Simulation summary

## regular Al-Sn bond near the interface of amorphous Al2O3 on SnO(001), 0.7 Å into the SnO from interface 1, total charge 0, reaction: Al-Sn + H2O → Al-OH + H-Sn
HISS results
remark: one path at one site in one model; an end point may not be fully relaxed; not checked against measurements
energy of the transition state relative to the neutral site alone and H2O in the gas: 1.97 eV
energy of the final state relative to the neutral site alone and H2O in the gas: 0.35 eV

## a regular Hf-O bond near the interface of amorphous HfO2 on amorphous SiO2, 2.1 Å into the amorphous HfO2 from interface 1, total charge 0, reaction: among the atoms of Hf-O + H2O, a step that breaks Hf-O, Hf-O, Hf-O and O-H and forms Hf-O, Hf-O, Hf-O, Hf-O, Hf-O and O-H
r2SCAN+rVV10 results
remark: one path at one site in one model; a more direct path may be much lower; not checked against measurements
energy of the transition state relative to the neutral site alone and H2O in the gas: 1.55 eV

## single oxygen vacancy near the interface between (100)-oriented orthorhombic Hf0.5Zr0.5O2 and the amorphous SiO2 beneath it, 5.0 Å into the amorphous SiO2 from interface 1, total charge 0, reaction: Si-Si + H2O → Si-OH + H-Si
RPBE results
remark: one path at one site in one model; may include a change elsewhere in the stack; not checked against measurements
energy of the transition state relative to the neutral site alone and H2O in the gas: 1.33 eV

## a regular Ge-Ge bond near the interface of nitrided GeO2 on Ge(001), 1.1 Å into the Ge from interface 2, total charge 0, reaction: among the atoms of Ge-Ge + H2O, a step that breaks Ge-Ge and O-H and forms Ge-H and Ge-H
HSE06 results
remark: one path at one site in one model; a more direct path may be much lower; not checked against measurements
energy of the transition state relative to the neutral site alone and H2O in the gas: 2.49 eV

## regular Si-O bond near the interface of SiO2 on the polar faces of GaN, 1.3 Å into the amorphous SiO2 from interface 1, the Ga face, (0001), of GaN against SiO2, total charge 0, reaction: Si-O + H2O → Si-OH + H-O
r2SCAN results
remark: one path at one site in one model; an end point may not be fully relaxed; more than one step, with one saddle converged; not checked against measurements
energy of the transition state relative to the neutral site alone and H2O in the gas: 0.77 eV

## oxygen vacancy near the interface of silicon (001) with Si4O5N2, 4.7 Å into the amorphous Si4O5N2 from interface 1, total charge 0, reaction: among the atoms of Si-Si + H2O, a step that breaks O-H and forms Si-H
r2SCAN results
remark: one path at one site in one model; a more direct path may be much lower; may include a change elsewhere in the stack; not checked against measurements
energy of the transition state relative to the neutral site alone and H2O in the gas: 0.13 eV

## O vacancy in the vicinity of the a-InGaZnO4/a-SiO2 interface (model no. 2), 1.8 Å into the amorphous SiO2 from interface 1, total charge 0, reaction: Si-Si + H2O → Si-OH + H-Si
RPBE results
remark: one path at one site in one model; the bonds that change differ from those named; may include a change elsewhere in the stack; more than one step, with one saddle converged; not checked against measurements
energy of the transition state relative to the neutral site alone and H2O in the gas: 0.77 eV

## oxygen vacancy close to the Si(001)–SiO2 interface in structural model 2, 1.4 Å into the amorphous SiO2 from interface 1, total charge 0, reaction: Si-Si + H2O → Si-OH + H-Si
r2SCAN results
remark: one path at one site in one model; not checked against measurements
energy of the transition state relative to the neutral site alone and H2O in the gas: 1.18 eV
energy of the final state relative to the neutral site alone and H2O in the gas: -1.11 eV